Computed values

Crystal  Symmetry  Theory  Result
GaPS2Se2  C2  PET-OMat-S+D3(BJ) (machine-learned potential)  wavenumber of the lowest-lying optical phonon at the Brillouin zone centre (negative if imaginary) 54.86 cm⁻¹
Ca2Mg4Pd3Pt  Amm2  PET-OMat-S (machine-learned potential)  bulk modulus 62 GPa